According to RPBE//rev-vdW-DF2, the elementary step CH$_4$* → CH$_3$* + H* on NiSi(111) (Ni/Si termination) precovered with 5.2 CH$_3$ nm⁻² (cell cross-section 1.16 nm^2) (remark: not checked against measurements) has a reaction energy (each species adsorbed separately) of 1.40 eV. At the harmonic transition-state theory on optB88-vdW//rev-vdW-DF2 level, cyclo[CH$_2$CH$_2$CH$_2$CH$_2$CH]* → cyclo[CH$_2$CH$_2$CH$_2$CHCH]* + H* on the Mo/Si-terminated tetragonal MoSi$_2$(110) surface (remark: the same calculation in rev-vdW-DF2 missed its lab check on barriers; only an estimate, as no saddle converged) shows a log10 of the forward rate constant in s⁻¹ (200 °C) of 7.3, a log10 of the forward rate constant in s⁻¹ (300 °C) of 8.3, a log10 of the forward rate constant in s⁻¹ (400 °C) of 9.0 and a log10 of the backward rate constant in s⁻¹ (300 °C, per site at unit coverages) of 7.9. At the HSE06 level, a Pt substitutional on Ti in rhombohedral TiBaO$_3$ (R3m, rhombohedral) (atoms exchanged with reservoirs of the pure elements) (remark: a hybrid suits this metal reservoir poorly; not checked against measurements) shows a formation energy with Fermi level at valence band top (charge +4) of 6.16 eV, a formation energy with Fermi level at valence band top (charge +2) of 6.94 eV, a formation energy with Fermi level at valence band top (charge +1) of 7.66 eV, a formation energy with Fermi level at valence band top (charge -1) of 11.43 eV and a formation energy with Fermi level at valence band top (charge -2) of 14.54 eV. At the ωB97M-V/SMD//B3LYP-D4 with 12 explicit outer waters level, the aqueous equilibrium [VO(OH)3] + C4H6O6 ⇌ [VO(C4H4O6)(OH)(H2O)2] (ligand, in any protonation state: L-tartrate) (remark: not checked against measurements, and ωB97M-V/SMD's mean absolute error on binding constants is 2.5 log units) shows a log10 of the equilibrium constant at 25 °C of 3.0 and a standard Gibbs energy of reaction at 25 °C of -17.2 kJ/mol. According to r²SCAN+rVV10, the reaction Cu* + CO(g) → Cu(CO)* at a top Cu atom (originally bonded to 3 Cl) on (110)-oriented CuCl surface (1.60 nm^2 surface supercell) (remark: not checked against measurements; the whole slab distorted, so it may not be the real surface) has a reaction energy of the ligand's uptake of -1.10 eV. At the ωB97X-D3(BJ) level, the homogeneous gas-phase protolytic reaction between Nb(NH$_2$)Cl$_4$ and NH$_3$ producing Nb(NH$_2$)$_2$Cl$_3$ and HCl shows an activation entropy at 298 K and 1 bar (from separated reactants, singlet path) of -146.0 J/(mol K) and a zero-point contribution to the activation enthalpy (from separated reactants, singlet path) of -5.4 kJ/mol. At the r²SCAN ΔSCF level, an O atom (of a hydroxyl; neighbours Ga at 2.04 Å (which has 5 O), Zn at 2.08 Å (4 O); H at 0.979 Å; 0.98 Å from the defect) at interstitial H (charge +1; as a hydroxyl; nearest metals Ga at 2.4 Å, Zn at 2.5 Å, Zn at 2.6 Å, Zn at 2.8 Å and Ga at 2.9 Å) in amorphous GaZnO_x (Ga/Zn = 1/2) (remark: a learned potential made the glass; includes a lasting rearrangement of the glass; without the cell's charged background, about 0.2 eV higher per unit of positive charge) shows a core-level O 1s binding-energy shift (relative to its element's mean in the defect-free film) of 0.98 eV. At the r²SCAN on r²SCAN+rVV10 geometries level, an O atom (in C5H2F6O2; bonded to C, and to Si of the surface; accepting an H bond from O) of reacted hexafluoroacetylacetone (enol) (inserted into a surface Si-Si bond) on (2×1)-reconstructed Si(100) surface with one Si–NH$_2$ and one Si–H per dimer, all Si–NH$_2$ on the same side of the row (adsorption density 0.85 nm⁻²) (remark: other products may be lower) shows a Bader charge of O (ground state) of -1.39 e, a Bader charge of O (with the core hole, counting its charge) of -0.83 e and an adsorbate's gain of Bader electrons with the core hole (which overstates the charge transfer) of 0.28.